Relaxed structures from a DFT study of Si on Hf's site near the interface of monoclinic HfO2(001) on amorphous SiO2

They can include metastable forms and reference structures, such as a clean host or a free molecule. Learned potentials proposed many of the starting structures, and made any amorphous part.

A periodic cell (Hf50O178Si39), relaxed in r2SCAN:
267
Lattice="11.4649 0 0 0.1224 11.5557 0 0 0 26.6217" pbc="T T T"
O 10.508 1.815 0.111
O 0.551 4.056 0.057
O 2.894 8.616 0.109
O 7.954 8.821 0.132
O 3.461 11.287 0.099
O 1.168 6.713 0.183
O 6.17 4.135 0.295
O 2.8 2.259 0.531
O 9.672 5.278 0.55
O 0.607 9.288 0.533
O 7.468 0.215 0.652
Hf 5.688 11.381 0.715
O 5.462 6.965 0.815
Hf 3.543 6.754 0.988
Hf 10.014 8.993 0.994
Hf 0.798 2.204 1.227
Hf 7.776 4.465 1.238
Hf 9.145 0.757 1.414
Hf 4.753 3.169 1.391
Hf 0.158 5.566 1.586
Hf 2.427 10.074 1.571
O 3.61 4.849 1.739
Hf 6.847 7.957 1.694
O 1.201 0.279 1.786
O 8.327 2.659 1.797
O 5.873 9.692 1.894
O 10.659 7.336 2.017
O 5.502 1.423 2.368
O 10.165 10.66 2.422
O 0.944 3.751 2.541
O 7.786 6.134 2.477
O 3.319 8.34 2.582
O 10.834 1.725 2.741
O 8.641 8.644 2.742
O 6.324 4.001 2.814
O 1.727 6.277 2.789
O 3.896 10.954 2.775
O 8.186 0.537 3.309
O 3.603 2.841 3.273
O 10.388 5.108 3.266
O 1.302 9.723 3.343
O 5.945 7.57 3.529
Hf 7.169 2.269 3.685
Hf 2.639 4.595 3.686
Hf 9.529 6.952 3.734
Hf 0.353 11.534 3.676
Hf 4.867 9.324 3.753
Hf 4.001 1.027 4.044
Hf 8.705 10.269 4.122
Hf 10.877 3.315 4.155
Hf 6.373 5.663 4.175
Hf 1.797 7.898 4.163
O 1.964 0.788 4.392
O 4.36 5.401 4.423
O 8.871 3.04 4.485
O 6.683 10.026 4.453
O 11.258 7.557 4.586
O 5.9 1.289 5.039
O 1.335 3.586 5.09
O 8.273 5.895 5.136
O 10.592 10.506 5.084
O 3.678 8.227 5.16
O 11.163 1.428 5.33
O 6.619 3.757 5.375
O 2.083 6.016 5.362
O 8.976 8.354 5.402
O 4.394 10.694 5.356
O 3.629 1.946 5.971
O 10.522 4.282 5.999
O 8.312 11.245 5.951
O 6.006 6.535 6.07
O 1.421 8.808 6.085
Hf 1.611 1.692 6.287
Hf 3.975 6.324 6.311
Hf 6.314 10.938 6.298
Hf 8.497 4.027 6.36
Hf 10.871 8.543 6.418
Hf 9.938 0.372 6.729
Hf 5.358 2.729 6.716
Hf 0.793 4.999 6.756
Hf 7.757 7.311 6.834
Hf 3.157 9.654 6.767
O 2.065 11.35 6.98
O 8.952 2.177 7.094
O 4.342 4.482 7.075
O 6.723 9.089 7.102
O 11.272 6.727 7.218
O 6.225 1.016 7.658
O 1.699 3.303 7.687
O 4.046 7.895 7.742
O 10.934 10.226 7.702
O 8.592 5.609 7.802
O 0.106 1.254 7.935
O 2.452 5.902 7.924
O 4.821 10.518 7.925
O 7.03 3.603 7.977
O 9.387 8.155 8.066
O 8.861 0.055 8.537
O 4.427 2.487 8.622
O 11.283 4.665 8.703
O 6.676 7.043 8.718
O 2.355 9.449 8.754
Hf 7.901 1.843 8.891
Hf 3.318 4.168 8.929
Hf 5.691 8.817 8.935
Hf 1.128 11.074 8.91
Hf 10.426 6.445 9.233
Hf 4.695 0.592 9.282
Hf 2.535 7.435 9.267
Hf 0.14 2.784 9.377
Hf 7.147 5.193 9.419
Hf 9.422 9.793 9.367
O 2.68 0.539 9.478
O 0.596 7.719 9.567
O 7.403 9.569 9.705
O 9.592 2.474 9.804
O 5.086 4.951 9.801
O 6.591 0.857 10.274
O 2.02 3.163 10.281
O 11.296 10.092 10.285
O 8.966 5.332 10.41
O 4.287 7.84 10.443
O 0.438 0.923 10.521
O 7.295 3.302 10.531
O 2.783 5.644 10.455
O 5.154 10.241 10.506
O 9.592 7.94 10.752
O 11.525 6.062 11.149
O 8.977 10.954 11.147
O 4.304 1.482 11.163
O 11.23 3.432 11.391
Hf 2.264 1.237 11.494
O 6.694 6.141 11.517
Hf 9.221 3.613 11.61
Hf 4.68 5.924 11.558
Hf 7.071 10.501 11.572
Hf 11.434 8.203 11.68
Hf 6.101 2.235 11.788
Hf 1.318 4.706 11.823
O 2.651 10.841 11.822
Hf 3.949 9.448 11.941
Hf 10.762 11.491 11.892
O 2.037 8.075 12.239
O 4.9 3.913 12.435
Hf 8.35 7.054 12.402
O 7.438 8.789 12.381
O 9.59 1.584 12.838
O 2.488 2.853 12.841
O 10.94 9.794 12.761
O 7.13 0.675 12.9
O 7.602 3.078 13.047
O 3.021 5.681 12.953
O 5.3 10.605 13.05
O 9.416 4.998 13.054
O 4.35 7.758 13.134
O 0.712 0.718 13.177
O 10.49 7.217 13.316
Si 2.833 7.214 13.427
Si 3.915 3.128 13.508
O 0.596 5.064 13.626
O 4.79 1.691 13.663
Si 8.203 1.69 13.66
Si 10.621 5.677 13.934
Si 4.991 0.132 14.253
O 1.559 10.003 14.305
O 8.026 6.938 14.367
Si 0.774 11.428 14.543
O 2.225 7.536 14.893
O 3.87 3.748 14.961
O 3.793 11.235 15.015
O 10.713 11.129 15.067
O 8.13 1.677 15.282
O 6.092 0.2 15.414
O 10.397 5.364 15.519
Si 1.564 8.897 15.489
O 8.915 9.162 15.505
O 1.426 0.505 15.841
Si 8.213 7.7 15.76
O 11.494 8.733 15.944
Si 10.292 9.839 15.983
Si 6.818 1.39 16.235
Si 2.846 11.191 16.32
O 5.894 2.729 16.361
Si 4.542 3.641 16.422
O 6.768 7.867 16.441
O 2.455 9.636 16.649
O 4.79 5.178 16.827
O 9.067 6.956 16.948
Si 10.266 5.88 17.043
O 3.438 2.982 17.395
O 0.18 6.587 17.517
O 10.144 10.352 17.494
O 3.417 0.34 17.584
O 7.14 0.831 17.714
O 4.57 7.74 17.677
Si 6.081 8.344 17.804
O 6.315 9.932 17.868
Si 4.205 6.18 17.96
O 2.625 6.018 18.131
O 10.003 4.743 18.213
Si 3.063 1.738 18.344
O 1.498 1.732 18.707
Si 6.994 11.122 18.726
Si 1.199 6.414 18.751
Si 10.024 10.629 19.067
O 6.65 7.739 19.215
O 4.963 5.713 19.308
O 10.718 0.418 19.414
O 8.432 10.753 19.396
O 4 1.832 19.644
O 1.315 7.781 19.587
Si 10.7 4.433 19.676
O 0.64 5.241 19.714
Si 0.358 1.509 19.839
O 10.722 9.431 19.917
O 5.889 11.41 19.865
O 11.002 2.882 19.961
Si 6.142 6.479 20.094
O 7.383 5.494 20.348
O 1.79 10.186 20.441
Si 0.711 8.966 20.479
Si 4.79 0.858 20.661
O 9.796 4.901 20.937
O 1.123 1.049 21.214
O 3.63 0.088 21.527
O 5.831 1.752 21.496
O 5.485 6.863 21.536
Si 8.332 5.036 21.573
Si 2.158 11.295 21.581
O 5.228 4.223 21.994
O 0.562 8.505 22.033
O 7.755 3.609 22.152
Si 6.249 3.023 22.377
Si 5.043 5.72 22.597
O 8.307 6.19 22.734
O 1.701 10.64 23.018
O 3.55 5.842 23.137
Si 0.756 9.342 23.405
O 6.064 2.476 23.9
O 6.009 5.812 23.893
Si 7.4 6.588 24.034
O 10.776 9.788 23.959
O 10.14 0.676 24.341
O 7.119 8.15 24.29
O 11.26 2.957 24.418
O 1.714 4.678 24.368
O 8.285 10.397 24.522
O 3.545 1.405 24.597
Si 3.226 5.166 24.584
O 1.36 8.422 24.594
O 10.705 5.468 24.766
Si 9.816 10.743 24.818
Si 4.819 2.412 24.909
O 4.138 3.868 24.945
Si 0.342 4.336 25.071
Si 11.108 1.587 25.213
Si 7.281 9.4 25.323
O 8.147 6.003 25.357
O 1.142 1.041 25.681
O 3.466 6.203 25.74
O 5.947 10.182 25.739
Si 9.7 6.192 25.798
Si 2.778 1.061 25.988
O 10.15 7.705 26.014
Si 1.396 8.203 26.193
O 5.234 1.804 26.375
O 9.992 10.742 26.437

A periodic cell (Hf99O356Si79, charge +2), relaxed in HSE06:
534
Lattice="11.5873 11.5557 0 -11.3424 11.5557 0 0 0 26.6217" pbc="T T T"
O -0.968 1.833 0.106
O 0.529 4.085 0.055
O 2.89 8.653 0.082
O -3.518 8.829 0.11
O 7.948 8.847 0.099
O -8.011 11.329 0.097
O 3.453 11.327 0.103
O -0.843 13.39 0.118
O 0.657 15.637 0.061
O 3.008 20.203 0.095
O 1.207 6.743 0.246
O 1.314 18.294 0.22
O -5.193 15.708 0.316
O 6.281 15.709 0.326
O -1.829 5.307 0.532
O 0.6 9.307 0.526
O -8.554 13.859 0.515
O 2.911 13.853 0.537
O -1.706 16.85 0.528
O 0.719 20.865 0.509
O -3.882 11.811 0.636
O 7.58 11.823 0.619
O 5.484 7.018 0.722
Hf -5.771 11.403 0.662
Hf 5.692 11.408 0.654
O -6.002 7.008 0.78
Hf 3.576 6.791 0.915
Hf 3.672 18.339 0.944
Hf -1.46 9.015 0.982
Hf -1.336 20.573 0.961
Hf 0.787 2.235 1.212
Hf 0.909 13.788 1.229
Hf -3.585 16.043 1.243
Hf -3.704 4.495 1.261
Hf -2.213 12.346 1.415
Hf 9.249 12.348 1.4
Hf -6.627 14.752 1.384
Hf 4.847 14.755 1.398
Hf 0.129 5.589 1.589
Hf -9.056 10.104 1.55
Hf 2.403 10.097 1.552
Hf 0.253 17.144 1.581
Hf -4.642 8.002 1.682
Hf 6.833 7.999 1.657
O 3.61 4.923 1.769
O -10.145 11.876 1.786
O 1.313 11.867 1.8
O -3.035 14.242 1.821
O 8.435 14.247 1.829
O 3.73 16.461 1.771
O -5.62 9.735 1.891
O 5.845 9.73 1.873
O -0.818 7.365 2.042
O -0.712 18.911 2.007
O -1.332 10.694 2.425
O 10.128 10.697 2.401
O -5.874 13.017 2.373
O 5.588 13.012 2.374
O 0.904 3.777 2.539
O -3.718 6.174 2.483
O -3.596 17.725 2.461
O 3.27 8.347 2.556
O -8.181 8.362 2.574
O 1.03 15.335 2.554
O -0.644 1.748 2.738
O -2.846 8.671 2.729
O 8.617 8.672 2.716
O -7.616 10.969 2.797
O 3.847 10.963 2.793
O -0.52 13.305 2.752
O -5.039 15.582 2.83
O 6.428 15.584 2.841
O 1.79 17.832 2.832
O 1.638 6.253 2.89
O -1.16 5.108 3.222
O -7.81 14.41 3.222
O -1.016 16.675 3.235
O 1.248 9.731 3.3
O -3.193 12.118 3.3
O 8.263 12.115 3.281
O 3.67 14.419 3.259
O 1.369 21.299 3.272
O -5.569 7.593 3.509
O 5.879 7.577 3.466
Hf 2.618 4.61 3.699
Hf -1.976 6.964 3.715
Hf 4.836 9.344 3.716
Hf -6.631 9.355 3.747
Hf -11.125 11.56 3.651
Hf 0.331 11.555 3.664
Hf -4.201 13.846 3.683
Hf 7.264 13.846 3.682
Hf 2.736 16.183 3.699
Hf -1.844 18.527 3.701
Hf -7.369 12.614 4.029
Hf 4.087 12.612 4.029
Hf -0.615 3.348 4.137
Hf 1.752 7.927 4.137
Hf -2.798 10.301 4.11
Hf 8.669 10.304 4.084
Hf 1.89 19.495 4.127
Hf -5.157 5.699 4.182
Hf -0.49 14.912 4.159
Hf -5.016 17.249 4.155
O 2.056 12.349 4.426
O -9.406 12.357 4.426
O -2.616 3.036 4.53
O 4.321 5.394 4.484
O -4.81 10.046 4.462
O 6.651 10.034 4.452
O -2.497 14.607 4.515
O 4.438 16.961 4.486
O -0.243 7.508 4.633
O -0.121 19.128 4.569
O 10.539 10.561 5.047
O -5.483 12.884 5.049
O 5.977 12.874 5.039
O 1.28 3.64 5.092
O -3.255 5.932 5.145
O 3.633 8.26 5.13
O -0.911 10.536 5.084
O 1.426 15.183 5.12
O -3.13 17.495 5.118
O -7.826 8.256 5.166
O -0.314 1.476 5.341
O 4.374 10.722 5.337
O -0.199 13.019 5.347
O -2.515 8.383 5.378
O -7.088 10.729 5.356
O 6.72 15.334 5.399
O -4.752 15.354 5.399
O 2.179 17.633 5.419
O -2.397 19.948 5.375
O 2.077 6.06 5.496
O -0.978 4.42 5.944
O -3.182 11.295 5.941
O 8.277 11.314 5.916
O -7.747 13.63 5.904
O 1.483 20.537 5.922
O 5.959 6.626 6.029
O 1.365 8.932 5.969
O 3.717 13.554 5.958
O -0.85 15.944 5.964
O -5.514 6.581 6.073
Hf 1.601 1.758 6.277
Hf -2.995 4.058 6.347
Hf 3.96 6.356 6.345
Hf -5.185 10.97 6.295
Hf 6.287 10.991 6.266
Hf 1.705 13.29 6.29
Hf -2.866 15.617 6.344
Hf -0.488 20.183 6.336
Hf -0.622 8.608 6.365
Hf 4.042 17.922 6.377
Hf -8.359 9.664 6.744
Hf 3.114 9.692 6.676
Hf -1.437 11.97 6.724
Hf 10.021 11.984 6.702
Hf -6.027 14.321 6.726
Hf 5.435 14.326 6.723
Hf 0.717 5.063 6.776
Hf -3.772 7.357 6.798
Hf 0.89 16.625 6.789
Hf -3.638 18.917 6.778
O 2.061 11.381 7.021
O -4.764 9.12 7.097
O 6.697 9.144 7.105
O -9.324 11.459 7.05
O -2.371 13.79 7.134
O 9.097 13.804 7.146
O 4.45 16.081 7.136
O 4.325 4.562 7.171
O -0.04 18.415 7.237
O -0.101 6.87 7.354
O -0.47 21.848 7.643
O 1.672 3.448 7.697
O 3.979 8.003 7.708
O -0.567 10.259 7.698
O -5.142 12.615 7.665
O 6.327 12.616 7.654
O 1.767 14.906 7.728
O -2.859 5.664 7.817
O -7.466 7.966 7.773
O -2.8 17.24 7.767
O 0.119 1.308 7.939
O -6.677 10.525 7.939
O 4.767 10.544 7.915
O -2.112 8.187 8.016
O 0.228 12.825 7.96
O -4.317 15.184 7.993
O 7.146 15.202 7.993
O 2.559 17.481 8.044
O -2.003 19.756 8.033
O 2.554 6.167 8.244
O -2.502 11.635 8.527
O 8.942 11.645 8.515
O 2.122 20.853 8.507
O -0.358 4.661 8.608
O 2.117 9.212 8.612
O -7.059 13.994 8.556
O 4.478 14.037 8.609
O -0.194 16.263 8.62
O -4.787 7.039 8.694
O 6.586 7.046 8.687
Hf -5.799 8.807 8.937
Hf 5.664 8.846 8.892
Hf -10.385 11.101 8.869
Hf 1.089 11.098 8.885
Hf -3.432 13.425 8.897
Hf 8.015 13.43 8.899
Hf 3.34 4.208 9.012
Si 2.706 7.681 9.002
Hf 3.423 15.768 8.977
Hf -1.266 6.452 9.067
Hf -1.118 18.07 9.066
Hf 9.371 9.836 9.349
Hf -6.646 12.15 9.293
Hf 4.813 12.168 9.258
Hf 0.122 2.852 9.37
Hf -2.064 9.819 9.36
Hf 0.268 14.445 9.368
Hf -4.244 16.776 9.436
Hf -4.386 5.203 9.455
O 2.796 11.985 9.503
Hf 2.598 19.114 9.454
O -4.053 9.548 9.706
O 7.374 9.547 9.712
O -8.632 11.78 9.678
O 5.199 16.48 9.844
O -1.862 2.427 9.886
O 1.107 7.529 9.949
O -1.714 13.99 9.87
O -6.2 16.407 9.886
O 0.635 18.661 9.924
O 3.88 7.918 10.192
O -0.103 21.662 10.199
O 1.987 3.089 10.252
O -0.138 10.073 10.273
O -4.758 12.387 10.263
O 6.689 12.402 10.254
O 2.139 14.677 10.321
O -2.522 5.38 10.443
O -7.053 7.734 10.391
O -2.377 16.911 10.373
O 0.444 0.941 10.529
O -6.313 10.214 10.518
O 5.134 10.156 10.513
O 0.551 12.529 10.531
O -4.017 14.835 10.535
O 7.433 14.848 10.54
O 0.494 6.357 10.565
O -1.7 7.92 10.627
O 2.929 17.127 10.636
O 2.974 5.339 10.743
O -1.676 19.461 10.738
O 8.941 10.942 11.13
O -2.463 10.954 11.126
O 4.414 12.997 11.142
O -7.033 13.189 11.085
O 2.226 20.377 11.121
O -0.101 15.407 11.246
O -0.224 3.713 11.314
O -4.777 6.111 11.529
Hf -9.045 12.719 11.519
Hf 2.406 12.725 11.478
O -4.626 17.679 11.503
Hf -2.258 3.598 11.613
Hf -4.386 10.459 11.583
Hf 7.034 10.462 11.583
Hf -2.141 15.193 11.578
Hf 4.801 17.478 11.622
Hf 4.722 5.733 11.74
Hf 0.043 8.354 11.736
Hf 0.223 19.784 11.719
O 2.548 10.744 11.764
Hf 10.733 11.504 11.832
Hf -5.212 13.737 11.792
Hf 6.225 13.748 11.8
Hf 1.564 4.513 11.92
Hf -7.607 9.437 11.903
Hf 3.857 9.376 11.879
Hf -0.712 11.57 11.877
Hf 1.652 16.116 12.043
O -3.885 8.749 12.323
Hf -3.08 7 12.372
O 7.459 8.782 12.389
O -8.408 11.123 12.357
O 5.098 15.411 12.441
Hf -2.958 18.611 12.405
O 1.995 8.02 12.463
O -6.378 15.389 12.606
O 1.575 18.39 12.57
O -0.361 21.369 12.711
O 2.516 2.852 12.848
O -0.506 9.879 12.776
O -1.711 13.206 12.826
O 9.728 13.155 12.814
O 2.654 14.407 12.833
O -4.137 12.228 12.867
O 7.272 12.2 12.891
O 4.387 7.628 12.954
O -7.475 7.66 12.991
O 5.235 10.579 13.025
O -3.747 14.625 13.037
O 7.737 14.603 13.04
O -2.029 4.973 13.066
O -5.97 10.452 13.081
O -10.645 12.17 13.12
O -2.027 16.512 13.074
O 3.097 5.584 13.192
O -0.99 7.206 13.161
O 0.86 12.271 13.177
O -0.87 18.618 13.175
O 3.389 16.899 13.281
O 0.616 5.246 13.46
Si 2.894 7.148 13.523
Si 4.087 14.711 13.541
O -6.589 13.075 13.636
O 4.93 13.224 13.603
Si -7.389 14.531 13.592
O 0.554 16.308 13.647
Si 2.819 18.399 13.597
Si 8.341 13.22 13.655
Si -3.11 13.266 13.658
Si -0.836 5.711 13.894
Si -0.787 17.129 13.939
Si 5.113 11.677 14.231
O -3.391 6.897 14.334
O 1.622 10.018 14.33
Si -6.29 11.519 14.255
O 1.719 21.337 14.251
Si -10.618 11.254 14.448
O -3.269 18.511 14.371
Si 0.803 11.425 14.554
O 2.46 7.598 15.014
O 3.797 11.294 15.024
O -7.497 10.912 15.093
O 10.816 11.021 15.068
O -0.704 11.085 15.092
O -7.538 15.064 15.056
O 3.978 15.075 15.066
O 2.408 18.932 15.066
O -3.171 13.249 15.274
O 8.279 13.198 15.27
O -5.179 11.761 15.382
O 6.229 11.756 15.375
O -0.937 5.396 15.477
Si 1.681 8.931 15.533
O -2.44 9.062 15.502
O -0.969 16.923 15.532
Si 1.712 20.325 15.533
O 8.954 9.136 15.56
Si -3.213 7.64 15.745
O -9.76 11.95 15.652
O 1.557 12.107 15.834
Si -3.113 19.24 15.786
O 0.138 8.695 15.926
O 0.164 20.18 15.938
Si -1.089 9.775 15.996
Si -0.989 21.333 16.016
Si -4.478 12.931 16.236
Si 6.969 12.911 16.236
Si -8.547 11.076 16.296
Si 2.865 11.274 16.337
O -4.655 7.871 16.402
O 6.769 7.869 16.42
O -5.409 14.262 16.387
O 6.083 14.269 16.408
Si -6.79 15.12 16.485
Si 4.72 15.163 16.488
O -9.055 9.574 16.685
O 2.496 9.725 16.698
O 4.918 16.743 16.738
O 4.743 5.136 16.759
O -2.414 6.825 16.916
Si -1.156 5.825 17.032
O -2.299 18.466 16.979
Si -1.092 17.399 17.073
O -1.252 10.265 17.505
O 10.249 10.323 17.512
O -7.91 11.853 17.541
O -7.848 14.5 17.517
O 0.289 18.095 17.542
O 0.166 6.586 17.559
O -6.86 7.724 17.629
O 4.569 7.694 17.64
O 3.573 11.986 17.58
O 3.665 14.613 17.564
O 7.289 12.318 17.694
O -4.161 12.352 17.705
Si -5.348 8.318 17.776
Si 6.07 8.312 17.789
Si 4.198 6.137 17.919
O -5.105 9.901 17.872
O 6.282 9.898 17.885
Si 4.338 17.724 17.901
O 2.621 5.995 18.121
O 2.758 17.579 18.096
O -1.392 4.645 18.157
O -1.337 16.24 18.217
Si -8.273 13.205 18.368
Si 3.226 13.332 18.424
O 1.496 1.629 18.683
Si -4.421 11.091 18.725
Si 7.008 11.072 18.725
O 1.655 13.325 18.741
Si 1.207 6.382 18.772
Si 1.332 17.912 18.755
Si -1.387 10.59 19.068
Si 10.052 10.576 19.082
O 4.989 5.643 19.234
O -4.787 7.68 19.168
O 6.65 7.686 19.178
O 5.104 17.222 19.227
O -2.977 10.73 19.377
O 8.451 10.676 19.359
O -0.559 11.931 19.385
O 10.834 11.926 19.472
O 1.334 7.729 19.629
O 1.433 19.258 19.622
Si -0.735 4.367 19.652
O 0.656 5.192 19.711
O -7.368 13.254 19.683
O 4.133 13.343 19.737
Si -0.631 15.933 19.679
O 0.791 16.712 19.691
Si 0.384 1.442 19.851
O -0.709 9.402 19.938
O -5.51 11.372 19.878
O 5.935 11.393 19.882
Si 0.512 13.036 19.855
O -0.605 20.931 19.927
O -0.411 2.829 19.968
Si -5.318 6.424 20.037
Si 6.144 6.42 20.044
O -0.348 14.384 19.994
O -4.092 5.431 20.308
O -3.958 17.002 20.316
Si 0.734 8.925 20.506
O -9.652 10.109 20.454
O 1.829 10.127 20.469
Si 0.841 20.459 20.495
Si -6.523 12.326 20.689
Si 4.95 12.357 20.713
O -1.678 4.847 20.877
O -1.539 16.431 20.924
O -10.157 12.54 21.203
O 1.285 12.551 21.215
Si -3.131 5.002 21.531
O -6 6.815 21.462
O 5.457 6.815 21.466
O -5.513 13.265 21.514
Si -3.009 16.563 21.546
Si -9.267 11.22 21.583
Si 2.193 11.243 21.598
O -7.664 11.529 21.554
O 3.793 11.569 21.564
O 5.984 13.252 21.555
O -6.106 15.747 21.984
O 5.361 15.743 21.991
O 0.67 20.019 22.05
O 0.556 8.478 22.058
O -3.585 15.14 22.136
O 7.888 15.147 22.15
Si -5.085 14.55 22.366
Si 6.39 14.556 22.388
Si 5.036 5.696 22.553
Si 5.167 17.252 22.553
O -3.154 6.186 22.663
O -3.048 17.736 22.687
O -9.746 10.591 23.021
O 1.717 10.607 23.035
O 3.541 5.809 23.09
O 3.678 17.375 23.104
Si 0.753 9.327 23.416
Si 0.875 20.872 23.405
O -5.448 5.845 23.837
O -5.347 17.403 23.846
O -5.274 14.028 23.899
O 6.196 14.048 23.925
Si -4.05 6.607 23.962
O -0.679 9.803 23.972
Si -3.947 18.158 23.98
O -0.557 21.352 23.96
O -4.322 8.169 24.24
O 7.13 8.167 24.245
O -1.196 12.248 24.349
O 10.271 12.246 24.328
O -0.237 2.985 24.421
O 1.715 4.654 24.363
O -0.093 14.534 24.426
O 1.839 16.237 24.372
Si 3.222 5.161 24.545
O -3.173 10.414 24.511
O 8.29 10.414 24.488
O 1.335 8.396 24.605
O -7.804 12.984 24.589
O 3.658 12.995 24.602
Si 3.35 16.733 24.559
O 1.466 19.951 24.596
O -0.736 5.508 24.767
Si -1.645 10.76 24.815
Si 9.818 10.759 24.795
O -0.628 17.046 24.765
Si -6.525 13.983 24.895
Si 4.937 13.995 24.908
O -7.193 15.44 24.936
O 4.266 15.45 24.952
Si 0.337 4.353 25.065
Si 0.463 15.909 25.07
Si -0.368 1.61 25.206
Si -0.241 13.167 25.22
O -3.301 6.031 25.284
Si -4.176 9.403 25.29
Si 7.285 9.414 25.278
O -3.197 17.579 25.302
O 3.446 6.215 25.691
O -5.507 10.186 25.718
O 5.956 10.2 25.703
O -10.207 12.646 25.687
O 1.26 12.641 25.704
O 3.58 17.781 25.709
Si -1.772 6.211 25.776
Si -1.659 17.758 25.774
O -1.302 7.71 26.038
Si -8.569 12.656 25.98
Si 2.897 12.658 25.994
O -1.197 19.262 26.017
Si 1.39 8.215 26.2
Si 1.513 19.77 26.191
O -1.486 10.759 26.437
O 9.976 10.762 26.417
O -6.128 13.381 26.37
O 5.332 13.387 26.381
